According to r2SCAN, an O atom (bonded to 1 In and 2 Ga; 2.67 Å from the defect) at an O vacancy (charge 0; the missing O was bonded to 3 Ga; nearest metals Ga at 1.4 Å, Ga at 1.6 Å, Ga at 2.3 Å, In at 3.2 Å and In at 3.7 Å) in amorphous In-Ga oxide (In:Ga = 1:2) (remark: not checked against measurements; a learned potential made the glass; includes a lasting rearrangement of the glass; with the core hole its sign may differ) has an initial-state oxygen 1s core-electron binding energy minus its mean value in the film without defects of 0.06 eV and a defect-induced initial-state shift in the O 1s binding energy of the same atom of 0.03 eV.
At the r2SCAN level, an O atom (neighbours Ga at 1.82 Å (which has 4 O), In at 2.11 Å (6 O), In at 2.19 Å (5 O)) in amorphous In-Ga-Zn-O (In:Ga:Zn = 3:1:1) (defect-free quenched configuration #7) (remark: not checked against measurements; a learned potential made the glass) shows an initial-state oxygen 1s core-electron binding energy minus its mean value in the film without defects of 0.53 eV.
According to r2SCAN, an O atom (bonded to 2 Ga and 1 Zn; 3.73 Å from the defect) at interstitial H (charge +1; as a hydroxyl; nearest metals Ga at 2.4 Å, In at 2.5 Å, Ga at 2.5 Å, Ga at 2.8 Å and Ga at 3.0 Å) in amorphous In-Ga-Zn-O (In:Ga:Zn = 2:3:1) (remark: not checked against measurements; a learned potential made the glass; includes a lasting rearrangement of the glass; without the cell's charged background, about 0.2 eV higher per unit of positive charge; with the core hole its sign may differ) has an initial-state oxygen 1s core-electron binding energy minus its mean value in the film without defects of 0.07 eV and a defect-induced initial-state shift in the O 1s binding energy of the same atom of 0.03 eV.
At the r2SCAN level, an O atom (bonded to 2 In, 1 Ga and 1 Zn; 3.11 Å from the defect) at an O vacancy (charge +2; the missing O was bonded to 2 In and 1 Ga; nearest metals In at 1.4 Å, In at 2.5 Å, Zn at 2.9 Å, Ga at 3.0 Å and Zn at 3.3 Å) in amorphous In-Ga-Zn-O (In:Ga:Zn = 5:1:3) (remark: not checked against measurements; a learned potential made the glass; includes a lasting rearrangement of the glass; without the cell's charged background, about 0.2 eV higher per unit of positive charge; with the core hole its sign may differ) shows an initial-state oxygen 1s core-electron binding energy minus its mean value in the film without defects of 0.49 eV and a defect-induced initial-state shift in the O 1s binding energy of the same atom of -0.49 eV.
At the r2SCAN level, an O atom (bonded to 1 In, 1 Ga and 1 Zn; 2.83 Å from the defect) at an O vacancy holding two H (charge 0; as two H on metals; the missing O was bonded to 3 Ga and 1 Zn; nearest metals Ga at 1.7 Å, Ga at 2.0 Å, Ga at 2.4 Å, Zn at 2.7 Å and Ga at 3.5 Å) in amorphous In-Ga-Zn-O (In:Ga:Zn = 1:4:1) (remark: not checked against measurements; a learned potential made the glass; with the core hole its sign may differ) shows an initial-state oxygen 1s core-electron binding energy minus its mean value in the film without defects of 0.05 eV and a defect-induced initial-state shift in the O 1s binding energy of the same atom of -0.01 eV.
According to r2SCAN, an O atom (bonded to 1 In and 3 Ga; 3.25 Å from the defect) at an O vacancy with one H 3.5 Å away (charge -1; as H on metal; the missing O was bonded to 1 In and 2 Ga; the metals nearest to the vacant site are In at 1.5 Å, Ga at 1.7 Å, In at 2.6 Å, Ga at 2.9 Å and Ga at 3.2 Å) in amorphous In-Ga-Zn-O (In:Ga:Zn = 1:2:1) (remark: not checked against measurements; a learned potential made the glass; metals trap two of the electrons, and in HSE06 such forms are almost never as stable as charge +1; without the cell's charged background, about 0.2 eV higher per unit of positive charge; with the core hole its sign may differ) has an initial-state oxygen 1s core-electron binding energy minus its mean value in the film without defects of -0.17 eV and a defect-induced initial-state shift in the O 1s binding energy of the same atom of -0.12 eV.
According to r2SCAN, an O atom (bonded to 1 Ga and 3 Zn; 3.48 Å from the defect) at an O vacancy holding one H (charge -1; as H on metal; the missing O was bonded to 4 Zn; nearest metals Zn at 1.6 Å, Zn at 1.8 Å, Zn at 1.8 Å, Zn at 2.3 Å and Zn at 3.1 Å) in amorphous In-Ga-Zn-O (In:Ga:Zn = 1:3:6) (remark: not checked against measurements; a learned potential made the glass; metals trap two of the electrons, and in HSE06 such forms are almost never as stable as charge +1; without the cell's charged background, about 0.2 eV higher per unit of positive charge; with the core hole its sign may differ) has an initial-state oxygen 1s core-electron binding energy minus its mean value in the film without defects of 0.16 eV and a defect-induced initial-state shift in the O 1s binding energy of the same atom of -0.27 eV.
According to r2SCAN, an O atom (bonded to 1 Ga and 3 Zn; 3.81 Å from the defect) at interstitial H (charge +1; as a hydroxyl; nearest metals Ga at 2.5 Å, Zn at 2.5 Å, Zn at 2.8 Å, Ga at 3.0 Å and Zn at 3.3 Å) in amorphous Ga-Zn mixed oxide with a molar Ga-to-Zn ratio of 1:2 (remark: not checked against measurements; a learned potential made the glass; includes a lasting rearrangement of the glass; without the cell's charged background, about 0.2 eV higher per unit of positive charge; with the core hole its sign may differ) has an initial-state oxygen 1s core-electron binding energy minus its mean value in the film without defects of 0.13 eV and a defect-induced initial-state shift in the O 1s binding energy of the same atom of -0.05 eV.
At the r2SCAN level, an O atom (bonded to 2 Ga and 1 Zn; 3.34 Å from the defect) at an O vacancy with one H 2.3 Å away (charge -1; as H on metal; the missing O was bonded to 2 In and 2 Zn; the metals nearest to the vacant site are Zn at 1.6 Å, In at 1.8 Å, Zn at 1.9 Å, In at 2.3 Å and Ga at 3.4 Å) in amorphous InGaZnO4 (cooled at 270 K/ps) (remark: not checked against measurements; a learned potential made the glass; it may ionize in a larger cell; metals trap two of the electrons, and in HSE06 such forms are almost never as stable as charge +1; without the cell's charged background, about 0.2 eV higher per unit of positive charge; with the core hole its sign may differ) shows an initial-state oxygen 1s core-electron binding energy minus its mean value in the film without defects of 0.02 eV and a defect-induced initial-state shift in the O 1s binding energy of the same atom of -0.07 eV.
According to r2SCAN, an O atom (bonded to 4 Zn; 4.00 Å from the defect) at interstitial H (charge +1; as a hydroxyl; nearest metals Zn at 2.4 Å, Zn at 2.6 Å, Zn at 3.1 Å, Ga at 3.1 Å and Zn at 3.1 Å) in amorphous Ga-Zn mixed oxide with a molar Ga-to-Zn ratio of 1:5 (remark: not checked against measurements; a learned potential made the glass; without the cell's charged background, about 0.2 eV higher per unit of positive charge; with the core hole its sign may differ) has an initial-state oxygen 1s core-electron binding energy minus its mean value in the film without defects of 0.05 eV and a defect-induced initial-state shift in the O 1s binding energy of the same atom of 0.12 eV.
At the r2SCAN level, an O atom (bonded to 1 In and 2 Ga; 2.86 Å from the defect) at an O vacancy (charge 0; the missing O was bonded to 3 Ga; nearest metals Ga at 1.9 Å, Ga at 2.2 Å, Ga at 2.4 Å, Ga at 2.6 Å and Ga at 3.9 Å) in amorphous In-Ga mixed oxide with a molar In-to-Ga ratio of 1:5 (remark: not checked against measurements; a learned potential made the glass; with the core hole its sign may differ) shows an initial-state oxygen 1s core-electron binding energy minus its mean value in the film without defects of -0.01 eV and a defect-induced initial-state shift in the O 1s binding energy of the same atom of 0.49 eV.
At the r2SCAN level, an O atom (bonded to 2 Ga and 1 Zn; 3.88 Å from the defect) at an O vacancy with one H 3.9 Å away (charge -1; as H on metal; the missing O was bonded to 2 Ga and 2 Zn; the metals nearest to the vacant site are Ga at 1.4 Å, Ga at 1.7 Å, Ga at 2.1 Å, Ga at 3.0 Å and Ga at 3.6 Å) in amorphous Ga-Zn mixed oxide with a molar Ga-to-Zn ratio of 5:1 (remark: not checked against measurements; a learned potential made the glass; metals trap two of the electrons; without the cell's charged background, about 0.2 eV higher per unit of positive charge; with the core hole its sign may differ) shows an initial-state oxygen 1s core-electron binding energy minus its mean value in the film without defects of 0.15 eV and a defect-induced initial-state shift in the O 1s binding energy of the same atom of -0.14 eV.
At the r2SCAN level, an O atom (bonded to 2 Ga and 1 Zn; 3.54 Å from the defect) at interstitial H (charge -1; as H on metal; nearest metals Ga at 1.6 Å, Ga at 3.3 Å, Ga at 3.4 Å, Ga at 3.5 Å and Ga at 3.5 Å) in amorphous Ga-Zn mixed oxide with a molar Ga-to-Zn ratio of 2:1 (remark: not checked against measurements; a learned potential made the glass; usually not the lowest form at this charge; without the cell's charged background, about 0.2 eV higher per unit of positive charge; with the core hole its sign may differ) shows an initial-state oxygen 1s core-electron binding energy minus its mean value in the film without defects of 0.43 eV and a defect-induced initial-state shift in the O 1s binding energy of the same atom of -0.45 eV.
According to r2SCAN, an O atom (bonded to 1 Ga and 3 Zn; 2.84 Å from the defect) at an O vacancy holding one H (charge +1; as H on metal; the missing O was bonded to 2 Ga and 2 Zn; nearest metals Zn at 1.7 Å, Ga at 1.9 Å, Ga at 2.3 Å, Zn at 2.4 Å and Ga at 3.4 Å) in amorphous In-Ga-Zn oxide (In:Ga:Zn = 1:3:2) (remark: not checked against measurements; a learned potential made the glass; without the cell's charged background, about 0.2 eV higher per unit of positive charge; with the core hole its sign may differ) has an initial-state oxygen 1s core-electron binding energy minus its mean value in the film without defects of -0.30 eV and a defect-induced initial-state shift in the O 1s binding energy of the same atom of 0.13 eV.
According to r2SCAN, an O atom (bonded to 1 In and 2 Ga; 3.41 Å from the defect) at interstitial H (charge +1; as a hydroxyl; nearest metals Ga at 2.4 Å, In at 2.6 Å, Ga at 2.8 Å, Ga at 2.9 Å and In at 3.0 Å) in amorphous In-Ga mixed oxide with a molar In-to-Ga ratio of 2:1 (remark: not checked against measurements; a learned potential made the glass; without the cell's charged background, about 0.2 eV higher per unit of positive charge; with the core hole its sign may differ) has an initial-state oxygen 1s core-electron binding energy minus its mean value in the film without defects of 0.19 eV and a defect-induced initial-state shift in the O 1s binding energy of the same atom of 0.26 eV.
At the r2SCAN level, an O atom (bonded to 2 In and 2 Ga; 3.71 Å from the defect) at an O vacancy holding one H (charge +1; as H on metal; the missing O was bonded to 1 In, 1 Ga and 1 Zn; nearest metals Ga at 1.7 Å, In at 2.0 Å, Zn at 3.2 Å, Ga at 3.2 Å and In at 3.7 Å) in amorphous In-Ga-Zn oxide (In:Ga:Zn = 3:2:1) (remark: not checked against measurements; a learned potential made the glass; includes a lasting rearrangement of the glass; without the cell's charged background, about 0.2 eV higher per unit of positive charge; with the core hole its sign may differ) shows an initial-state oxygen 1s core-electron binding energy minus its mean value in the film without defects of 0.52 eV and a defect-induced initial-state shift in the O 1s binding energy of the same atom of 0.04 eV.
At the r2SCAN level, an O atom (of a hydroxyl; neighbours Ga at 1.85 Å (which has 4 O), Ga at 1.93 Å (5 O); H at 1.021 Å; 1.02 Å from the defect) at interstitial H (charge +1; as a hydroxyl; nearest metals Ga at 2.3 Å, Ga at 2.3 Å, Ga at 2.5 Å, Ga at 2.5 Å and Ga at 3.1 Å) in Ga2O3 in the amorphous state (remark: not checked against measurements; a learned potential made the glass; without the cell's charged background, about 0.2 eV higher per unit of positive charge; with the core hole its sign may differ) shows an initial-state oxygen 1s core-electron binding energy minus its mean value in the film without defects of 0.31 eV and a defect-induced initial-state shift in the O 1s binding energy of the same atom of 0.83 eV.
According to r2SCAN, an O atom (bonded to 4 In; 3.05 Å from the defect) at an O vacancy (charge 0; the missing O was bonded to 2 In and 1 Zn; nearest metals In at 1.2 Å, In at 2.1 Å, Zn at 2.2 Å, Zn at 3.1 Å and In at 3.4 Å) in amorphous In-Zn mixed oxide with a molar In-to-Zn ratio of 5:1 (remark: not checked against measurements; a learned potential made the glass; with the core hole its sign may differ) has an initial-state oxygen 1s core-electron binding energy minus its mean value in the film without defects of 0.26 eV and a defect-induced initial-state shift in the O 1s binding energy of the same atom of 0.10 eV.
At the r2SCAN level, an O atom (bonded to 4 In; to 5 In without the defect; 2.74 Å from the defect) at an O vacancy holding one H (charge +1; as H on metal; the missing O was bonded to 3 In and 1 Ga; nearest metals Ga at 1.8 Å, In at 2.2 Å, In at 2.3 Å, In at 2.8 Å and Ga at 3.4 Å) in amorphous In-Ga mixed oxide with a molar In-to-Ga ratio of 3:1 (remark: not checked against measurements; a learned potential made the glass; without the cell's charged background, about 0.2 eV higher per unit of positive charge; with the core hole its sign may differ) shows an initial-state oxygen 1s core-electron binding energy minus its mean value in the film without defects of 0.17 eV and a defect-induced initial-state shift in the O 1s binding energy of the same atom of 0.20 eV.
At the r2SCAN level, an O atom (bonded to 4 In; 2.76 Å from the defect) at an O vacancy holding one H (charge -1; as H on metal; the missing O was bonded to 4 In; nearest metals In at 1.6 Å, In at 2.0 Å, In at 2.3 Å, In at 2.7 Å and In at 3.8 Å) in amorphous In-Ga-Zn-O (In:Ga:Zn = 4:1:1) (remark: not checked against measurements; a learned potential made the glass; it may ionize in a larger cell; metals trap two of the electrons, and in HSE06 such forms are almost never as stable as charge +1; without the cell's charged background, about 0.2 eV higher per unit of positive charge; with the core hole its sign may differ) shows an initial-state oxygen 1s core-electron binding energy minus its mean value in the film without defects of 0.13 eV and a defect-induced initial-state shift in the O 1s binding energy of the same atom of 0.03 eV.
At the r2SCAN level, an O atom (bonded to 4 In; 3.30 Å from the defect) at an O vacancy (charge 0; the missing O was bonded to 1 In and 3 Zn; nearest metals Zn at 1.6 Å, In at 1.6 Å, Zn at 2.2 Å, Zn at 2.8 Å and In at 3.3 Å) in amorphous In-Zn mixed oxide with a molar In-to-Zn ratio of 1:2 (remark: not checked against measurements; a learned potential made the glass; it may ionize in a larger cell; with the core hole its sign may differ) shows an initial-state oxygen 1s core-electron binding energy minus its mean value in the film without defects of -0.11 eV and a defect-induced initial-state shift in the O 1s binding energy of the same atom of -0.32 eV.
At the r2SCAN level, an O atom (bonded to 1 Ga and 3 Zn; 2.99 Å from the defect) at an O vacancy with one H 3.2 Å away (charge -1; as H on metal; the missing O was bonded to 1 In, 1 Ga and 2 Zn; the metals nearest to the vacant site are Ga at 1.5 Å, In at 1.9 Å, Zn at 2.2 Å, In at 3.0 Å and In at 3.6 Å) in amorphous In-Ga-Zn-O (In:Ga:Zn = 2:1:2) (remark: not checked against measurements; a learned potential made the glass; metals trap two of the electrons, and in HSE06 such forms are almost never as stable as charge +1; without the cell's charged background, about 0.2 eV higher per unit of positive charge; with the core hole its sign may differ) shows an initial-state oxygen 1s core-electron binding energy minus its mean value in the film without defects of -0.63 eV and a defect-induced initial-state shift in the O 1s binding energy of the same atom of -0.19 eV.
At the r2SCAN level, an O atom (bonded to 4 Ga; 3.24 Å from the defect) at interstitial H (charge -1; as H on metal; nearest metals Ga at 1.5 Å, In at 2.3 Å, Ga at 3.2 Å, In at 3.3 Å and Ga at 3.3 Å) in amorphous In-Ga mixed oxide with a molar In-to-Ga ratio of 1:1 (remark: not checked against measurements; a learned potential made the glass; usually not the lowest form at this charge; without the cell's charged background, about 0.2 eV higher per unit of positive charge; with the core hole its sign may differ) shows an initial-state oxygen 1s core-electron binding energy minus its mean value in the film without defects of 0.39 eV and a defect-induced initial-state shift in the O 1s binding energy of the same atom of -0.17 eV.
At the r2SCAN level, an O atom (bonded to 3 In; 3.09 Å from the defect) at an O vacancy holding two H (charge 0; as two H on metals; the missing O was bonded to 2 In, 1 Ga and 1 Zn; nearest metals In at 2.0 Å, In at 2.2 Å, Ga at 2.3 Å, Zn at 2.8 Å and Ga at 3.3 Å) in amorphous In-Ga-Zn-O (In:Ga:Zn = 3:1:2) (remark: not checked against measurements; a learned potential made the glass; includes a lasting rearrangement of the glass; with the core hole its sign may differ) shows an initial-state oxygen 1s core-electron binding energy minus its mean value in the film without defects of -0.88 eV and a defect-induced initial-state shift in the O 1s binding energy of the same atom of 0.00 eV.